Calculated properties

According to r2SCAN + T-matrix and Boltzmann transport, an interstitial P atom in 4H-SiC [#186] (4H phase, 1 × 10^20 cm^-3 of defects with charge +3, ignoring scattering by free carriers, mean over crystal directions) (remark: this method missed its lab check on dopants that give free carriers; the defect's scattering is probably a little low) has a reduction of the lattice thermal conductivity at 300 K of 42 % and an added thermal resistivity at 300 K of 1.7 m K/kW.